r²SCAN+D3(BJ) run on hexagonal NbMo3Se8 [P-6m2, hexagonal], S on the Se site (site 2 of 4), sublattice concentration 1/24 finished: unit-cell parameter a = 3.335 angstrom, c = 25.83 angstrom, avg. dopant–NN distance (3 neighbors) = 2.411 angstrom, ΔV_atom/V_atom = -0.491 %
vdW-DF2 run on Ruddlesden-Popper Sr3Fe2O6, Cd on the Fe site, sublattice concentration 1/8 (remark: not the ground state; doubtful: it includes the strain energy of another functional's geometry) finished: ΔE_sub = 1.42 eV
DFT (LDA) run on cubic YGa3(1 1 1) surface [Pm-3m, cubic], film thickness 14.6 Å finished: density of electronic states g(E) within roughly 0.2 eV on either side of the Fermi level = 0.374 states/eV per atom
DFT-PBEsol run on hexagonal Y3MnAl3Ge2(10-10) surface [P-62m, hexagonal], film thickness 17.9 Å (remark: not the ground state) finished: density of electronic states g(E) within roughly 0.2 eV on either side of the Fermi level = 0.612 states/eV per atom, spin polarisation of the electronic states near the Fermi level = -51.50 %, maximum spin magnetic moment on a single atom = 2.318 μB
r²SCAN+SOC run on tetragonal InSn3Se4 [P4/mmm, tetragonal] finished: density of electronic states g(E) within roughly 0.4 eV on either side of the Fermi level = 0.202 states/eV per atom
DFT (r2SCAN) run on CoCu2Al3 [P3m1], neutral C interstitial, 54-atom cell finished: greatest distance moved by any host atom = 0.159 angstrom
HSEsol+SOC run on cubic LaYPdCu(1 1 0) surface [F-43m, cubic], film thickness 10.0 Å (remark: doubtful: it includes the strain energy of another functional's geometry) finished: surface energy = 0.90 J m-2
DFT (r2SCAN) run on monoclinic Sr4CrFeO6 [C2/m, monoclinic] (remark: not the ground state; doubtful: the run may have ended in a false, metastable or unconverged electronic or spin state) finished: conduction-band effective mass = 1.12 m0
DFT-PBEsol run on monoclinic Mn2Al3Cd9 [C2, monoclinic] finished: total magnetic moment per atom = 0.38 μ_B/atom
DFT-PBEsol run on trigonal Sc9NbGe6 [P-31m, trigonal], two solute atoms far from each other (remark: doubtful: the average over energy may be far from the value at the Fermi level itself, and can even change the other way) finished: density of electronic states g(E) within roughly 0.4 eV on either side of the Fermi level = 0.717 states/eV per atom
DFT-PBEsol run on Heusler TiCo2Al, Ir on the Co site, sublattice concentration 1/16 finished: unit-cell parameter a = 5.788 angstrom, avg. dopant–NN distance (8 neighbors) = 2.555 angstrom, ΔV_atom/V_atom = 1.353 %
PET-OMat-S (machine-learned potential) run on hexagonal YPt2Ge [P63/mmc, hexagonal] finished: formation energy from the elements = -0.98 eV atom⁻¹
MACE-MPA-0 (machine-learned potential) run on AlB2-type hafnium diboride [P6/mmm, hexagonal], neutral interstitial O, in the hafnium-rich limit, using a cell of 24 atoms finished: E_form = 0.58 eV
hybrid DFT (HSE06) run on monoclinic InGa5P6 [Pm, monoclinic], neutral interstitial Li, 24-atom cell, μ_i = μ_i(pure element) (remark: doubtful: it includes the strain energy of another functional's geometry) finished: E_form = 0.87 eV
DFT (r2SCAN) run on monoclinic NbMo5CN5 [Pm, monoclinic] finished: calculated bandgap energy = 0.00 eV
DFT (r2SCAN) run on orthorhombic Ru2PtAl3(1 0 0) surface [Cmmm, orthorhombic], film thickness 8.4 Å finished: density of electronic states g(E) within roughly 0.2 eV on either side of the Fermi level = 0.514 states/eV per atom